Simulation summary

| formula | symmetry | system | method | remark | result |
|---|---|---|---|---|---|
| trigonal CdHgSSe | No. 156 | - | HSE12s | - | computed widest gap near the Fermi level 0.575 eV; computed gap between filled and empty levels 0.575 eV |
| monoclinic Cu2O4Zn | No. 15 | Cu(Zn)^{0}, 28-atom cell | r2SCAN | - | computed widest gap near the Fermi level 0.360 eV; computed gap between filled and empty levels 0.360 eV |
| rhombohedral La8NP3S3 | No. 166 | Se(P), 1 in 6 | r2SCAN | - | substitution energy -0.83 eV |
| hexagonal AuGeHf4N2 | No. 187 | (11-20) surface plane, 8.0 Å film | N12 | doubtful: it includes the strain energy of another functional's geometry | surface energy 2.00 J/m² |
| monoclinic CdAs2 (cadmium diarsenide) | No. 14 | - | PBEsol | - | volume 27.2 Å³ per atom |
| tetragonal Pd2Si2Zr | No. 139 | V(Si)^{0}, 25-atom cell, from the pure elements | AM05 | doubtful: it includes the strain energy of another functional's geometry | formation energy 2.52 eV |
| monoclinic Hg2STe2Zn | No. 8 | V(Hg)^{0} (site 1 of 4), 36-atom cell, from the pure elements | PBEsol | - | formation energy 0.83 eV |
| monoclinic AgCNO | No. 11 | - | rev-vdW-DF2 | - | onset of strong absorption (10 per μm) 2.857 eV; reflectance at 589 nm 18.20 %; refractive index at 589 nm 2.488; extinction coefficient at 589 nm 0.004; refractive index at 193 nm 1.391; extinction coefficient at 193 nm 1.340 |